We ran DFT (r2SCAN) on trigonal CaNi₂O₂ in P-3m1, #164 and found that its theoretical least direct gap is 1.26 eV.
When Ge3As2Te6 in R-3m is calculated with hybrid DFT (HSE06), the theoretical least direct gap is 0.44 eV.